Crystal  Space group  Case  Method  Remark  Result
m-HfO2  -  substitutional tungsten on the hafnium site adjacent to an oxygen vacancy, charge 0, spin 1, on the O site with 4 Hf at a mean 2.20 Å, about C1 symmetry  hybrid DFT (HSE06)  -  total spin population on the Hf atoms 0.00 electrons; total spin population on the O atoms 0.39 electrons; total spin population on the W atoms 1.61 electrons
hexagonal La2O3  P-3m1  substitutional hafnium on the lanthanum site adjacent to substitutional hafnium on the lanthanum site, charge -1, spin 1/2, about C1 symmetry  r²SCAN on HSE06 geometries  this charge is never the stable one; the cell is far too small for this state  total spin population on the Hf atoms 0.01 electrons; total spin population on the La atoms 0.56 electrons; total spin population on the O atoms 0.43 electrons
ordered Hf0.5Zr0.5O2  Pc  substitutional magnesium on the hafnium site adjacent to substitutional tantalum on the hafnium site, polar orthorhombic phase, Hf and Zr in alternate (001) planes, charge -2, spin 1/2, about C1 symmetry  r²SCAN on HSE06 geometries  -  total spin population on the Hf atoms 0.02 electrons; total spin population on the Mg atoms 0.00 electrons; total spin population on the O atoms 0.23 electrons; total spin population on the Ta atoms 0.64 electrons; total spin population on the Zr atoms 0.12 electrons
hafnon (HfSiO4)  -  substitutional phosphorus on the silicon site adjacent to substitutional titanium on the hafnium site, charge -1, spin 1, about Cs symmetry  PBEsol on HSE06 geometries  -  total spin population on the Hf atoms 0.12 electrons; total spin population on the O atoms 0.25 electrons; total spin population on the P atoms 0.01 electrons; total spin population on the Si atoms 0.03 electrons; total spin population on the Ti atoms 1.59 electrons